We ran r2SCAN+D3(BJ) on Co substituting for Ga in GaS in R-3m (1 in 14) and found that its substitution energy is 1.52 eV.